## YAl3N4 (space group Cm), W_Y center, chemically ordered alloy
G0W0 from r²SCAN + r²SCAN relaxation energies results
remark: spin-orbit coupling matters here, and is left out; less sure for a partly filled d or f shell; an unsure finite-size correction; the host's gap may be too narrow; not converged with the cell's size; not checked against measurements
transition level ε(3+/2+) measured from the VBM: 1.64 eV

## appearance of Cl⁺ from gaseous BCl2(OH2) under electron impact (co-products: BCl(OH2) + 2 e⁻)
CCSD(T)//ωB97X-D3(BJ) results
remark: not checked against measurements; a ligand is only loosely held, with no true bond
thermodynamic threshold energy at 0 K: 16.40 eV

## amorphous oxide with a metal composition of In:Ga:Zn = 4:2:3, O atom (bonded to 2 In and 1 Ga; 2.89 Å from the defect) at an O vacancy (charge +2; the missing O was bonded to 3 In; nearest metals In at 2.3 Å, In at 2.4 Å, In at 2.7 Å, Ga at 3.0 Å and Zn at 3.1 Å)
LAK on r²SCAN geometries results
remark: such values missed their lab check; a learned potential made the glass; includes a lasting rearrangement of the glass
¹⁷O quadrupolar coupling constant C_Q: 5.96 MHz

## gas-phase dissociation Si(nPr)Cl → Si(nPr) + Cl
PBE0-D3(BJ)//ωB97X-D3(BJ) results
remark: not checked against measurements
bond dissociation energy D_0: 4.48 eV